First-principles data

GeNaNi2O6 (C2/m, no. 12)
functional: r2SCAN+rVV10
remark: the magnetic order is undecided
net magnetic moment: 0.10 μB per atom

KScTa2O7 (I-4m2)
functional: HSE06
net magnetic moment: 0.00 μB per atom

F12LuMnNaSc2 (P1, no. 1)
functional: r²SCAN
remark: the magnetic order is undecided
net magnetic moment: 0.29 μB per atom

RhSnTa (F-43m, no. 216)
functional: r²SCAN
net magnetic moment: 0.00 μB per atom

Ba2O11Pa2Pb2 (Amm2, no. 38)
functional: r²SCAN
net magnetic moment: 0.00 μB per atom

CaAl2ThO6 (Pmn21)
functional: HSE06
net magnetic moment: 0.00 μB per atom

Ge3NiTm3 (C2/c, no. 15)
functional: GGA-PBE
remark: 4f moments left out
net magnetic moment: 0.00 μB per atom

Mg2MnN2 (I4/mmm, no. 139)
functional: r²SCAN
net magnetic moment: 0.00 μB per atom

CuCl3 (R-3)
functional: r2SCAN+rVV10
net magnetic moment: 0.50 μB per atom

Rb2GeS3 (C2/m)
functional: r2SCAN+rVV10
net magnetic moment: 0.00 μB per atom

CdNaSr2 (Fm-3m, no. 225)
functional: r²SCAN
net magnetic moment: 0.00 μB per atom

Ag5BeF4 (P4/n, no. 85)
functional: r²SCAN
net magnetic moment: 0.00 μB per atom

Cu3Mn4NaO12 (Im-3, no. 204)
functional: r²SCAN
net magnetic moment: 0.50 μB per atom

LiCrF4 (P3)
functional: r2SCAN+U
remark: the magnetic order is undecided
net magnetic moment: 0.17 μB per atom

La2Mn2O7Si (P-421m, no. 113)
functional: HSE06
net magnetic moment: 0.00 μB per atom

ThNi2Ge2 (I4/mmm)
functional: r²SCAN
net magnetic moment: 0.00 μB per atom